Simulation summary

| Formula | Space group | Functional | Mean atomic volume [Å³ per atom] |
|---|---|---|---|
| Ti7VSi8O28 | C2 | r²SCAN+U | 11.0 |
| Cu6Al5 | Cmm2 | DFT-r2SCAN | 13.2 |